DFT results

ordered Sc0.4In0.4Ga0.2N (space group R3m, #160) by GGA-PBEsol -> elastic stiffness c33 380.3 GPa, elastic stiffness c44 90.55 GPa, Poisson's ratio (Hill) 0.276, aggregate compressional wave velocity VP 7.122 km/s, speed of sound (shear waves, polycrystal) 3.965 km/s, Debye temperature derived from elastic moduli 584.6 K
Sc2HfN3 (space group P-3m1, #164) by HSE -> elastic stiffness c33 477.8 GPa, elastic stiffness c44 181.7 GPa, Poisson's ratio (Hill) 0.191, aggregate compressional wave velocity VP 7.985 km/s, speed of sound (shear waves, polycrystal) 4.937 km/s, Debye temperature derived from elastic moduli 721.0 K
TaMoSSe3 (space group P3m1) by rVV10 -> elastic stiffness c33 57.38 GPa, elastic stiffness c44 9.61 GPa, Poisson's ratio (Hill) 0.277
Mg2STe (space group R3m) by GGA-PBEsol -> elastic stiffness c33 75.93 GPa, elastic stiffness c44 11.39 GPa, Poisson's ratio (Hill) 0.353, aggregate compressional wave velocity VP 4.488 km/s, speed of sound (shear waves, polycrystal) 2.139 km/s, Debye temperature derived from elastic moduli 237.2 K
Zn4HgO5 (space group I4/m) by LDA -> elastic stiffness c33 286.8 GPa, elastic stiffness c44 69.37 GPa, Poisson's ratio (Hill) 0.344, aggregate compressional wave velocity VP 5.703 km/s, speed of sound (shear waves, polycrystal) 2.784 km/s, Debye temperature derived from elastic moduli 428.9 K
RbNaTe (space group P4/nmm, #129) by GGA-PBEsol -> elastic stiffness c33 26.17 GPa, elastic stiffness c44 8.18 GPa, Poisson's ratio (Hill) 0.278, aggregate compressional wave velocity VP 2.858 km/s, speed of sound (shear waves, polycrystal) 1.586 km/s, Debye temperature derived from elastic moduli 158.8 K
NbTiN (space group P31m, #157) by GGA-PBEsol -> elastic stiffness c33 427.7 GPa, elastic stiffness c44 124.8 GPa, Poisson's ratio (Hill) 0.284, aggregate compressional wave velocity VP 7.779 km/s, speed of sound (shear waves, polycrystal) 4.270 km/s, Debye temperature derived from elastic moduli 610.1 K
ordered Sn0.375Si0.625 (space group R3m, #160) by rev-vdW-DF2 -> elastic stiffness c33 129.8 GPa, elastic stiffness c44 36.23 GPa, Poisson's ratio (Hill) 0.227, calculated Vickers hardness (empirical relation) 6.049 GPa, aggregate compressional wave velocity VP 5.356 km/s, speed of sound (shear waves, polycrystal) 3.184 km/s
Cd2Al2Se3Te2 (space group P-3m1, #164) by rVV10 -> elastic stiffness c33 51.40 GPa, elastic stiffness c44 11.08 GPa, Poisson's ratio (Hill) 0.297
Hf2V3Pt (space group R-3m, #166) by HSE -> elastic stiffness c33 339.8 GPa, elastic stiffness c44 91.80 GPa, Poisson's ratio (Hill) 0.315, aggregate compressional wave velocity VP 5.015 km/s, speed of sound (shear waves, polycrystal) 2.607 km/s, Debye temperature derived from elastic moduli 343.4 K
In2AlPSb2 (space group I-4m2, #119) by LDA -> elastic stiffness c33 83.15 GPa, elastic stiffness c44 36.67 GPa, Poisson's ratio (Hill) 0.284, calculated Vickers hardness (empirical relation) 4.292 GPa, aggregate compressional wave velocity VP 4.322 km/s, speed of sound (shear waves, polycrystal) 2.373 km/s
Sc2CSb (space group P63/mmc) by GGA-PBEsol -> elastic stiffness c33 197.0 GPa, elastic stiffness c44 60.27 GPa, Poisson's ratio (Hill) 0.241, aggregate compressional wave velocity VP 6.050 km/s, speed of sound (shear waves, polycrystal) 3.532 km/s, Debye temperature derived from elastic moduli 449.4 K